Computed values

ωB97X-D3(BJ) gives the gas-phase reaction of RhCl₃ with HBr giving the oxidative-addition product RhHBrCl₃ (remark: a species has a lower, rearranged form) a partial charge on the product's rhodium atom (Hirshfeld scheme) of 0.40 e.

r2SCAN predicts that a Ga atom (bonded to 5 O; 3.75 Å from the defect) at an O vacancy with one H 2.2 Å away (charge -1; as H on metal; the missing O was bonded to 2 Ga and 1 Zn; the metals nearest to the vacant site are Ga at 1.6 Å, Ga at 1.6 Å, Zn at 2.1 Å, Ga at 3.2 Å and Zn at 3.4 Å) in amorphous phase of InGaZnO₄ (3 K/ps quench) (remark: such values missed their lab check; a learned potential made the glass; metals trap two of the electrons, and in HSE06 such forms are almost never as stable as charge +1; the sign means little, as η is near 1) has a quadrupole interaction constant C_Q of the ⁷¹Ga nucleus of 10.8 MHz and an EFG tensor asymmetry of 0.96.